Computed values

Compound & Symmetry & Case & Functional & Result \\
\hline
trigonal Hf$_{4}$Sb$_{2}$AsP & P-3m1, No. 164 & - & DFT (PBEsol) & C$_{33}$ 203.2 GPa; C$_{44}$ 122.9 GPa; Poisson's ratio (Hill) 0.272; longitudinal sound speed in the polycrystalline material 4.509 km s⁻¹; v$_{t}$ (polycrystal) 2.525 km s⁻¹; Debye temperature (elastic) 305.5 K \\
trigonal TaAlSi & P3$_{1}$12, No. 151 & - & hybrid DFT (HSE06) & C$_{33}$ 419.5 GPa; C$_{44}$ 80.83 GPa; Poisson's ratio (Hill) 0.232; longitudinal sound speed in the polycrystalline material 6.107 km s⁻¹; v$_{t}$ (polycrystal) 3.608 km s⁻¹; Debye temperature (elastic) 478.2 K \\
trigonal HfS$_{2}$ (hafnium(IV) sulfide) & P-3m1, No. 164 & using the HfSe$_{2}$ cell parameters & optB88-vdW & C$_{33}$ 3.54 GPa; C$_{44}$ 3.96 GPa; Poisson's ratio (Hill) 0.106 \\
TaPtSe2Te2 & P-3m1 & - & rVV10 & C$_{33}$ 37.36 GPa; C$_{44}$ 16.75 GPa; Poisson's ratio (Hill) 0.261 \\
hexagonal SrLi$_{6}$Zn$_{4}$ & P-6m2, No. 187 & using the SrMg$_{6}$Zn$_{4}$ cell parameters & DFT (PBEsol) & C$_{33}$ 21.85 GPa; C$_{44}$ 12.19 GPa; Poisson's ratio (Hill) 0.299; longitudinal sound speed in the polycrystalline material 3.176 km s⁻¹; v$_{t}$ (polycrystal) 1.702 km s⁻¹; Debye temperature (elastic) 205.6 K \\
Hf4AuGeC2 & P-6m2 & - & DFT (PBEsol) & C$_{33}$ 296.5 GPa; C$_{44}$ 66.22 GPa; Poisson's ratio (Hill) 0.293; longitudinal sound speed in the polycrystalline material 4.579 km s⁻¹; v$_{t}$ (polycrystal) 2.476 km s⁻¹; Debye temperature (elastic) 328.1 K \\
rhombohedral TiGaBr$_{6}$ & R-3, No. 148 & - & DFT (PBEsol) & C$_{33}$ 62.30 GPa; C$_{44}$ 24.58 GPa; Poisson's ratio (Hill) 0.195; longitudinal sound speed in the polycrystalline material 3.322 km s⁻¹; v$_{t}$ (polycrystal) 2.045 km s⁻¹; Debye temperature (elastic) 226.9 K \\
hexagonal LaPdP & P6$_{3}$/mmc, No. 194 & - & vdW-DF3-opt2 & C$_{33}$ 137.5 GPa; C$_{44}$ 43.55 GPa; Poisson's ratio (Hill) 0.310; longitudinal sound speed in the polycrystalline material 4.849 km s⁻¹; v$_{t}$ (polycrystal) 2.545 km s⁻¹; Debye temperature (elastic) 307.8 K \\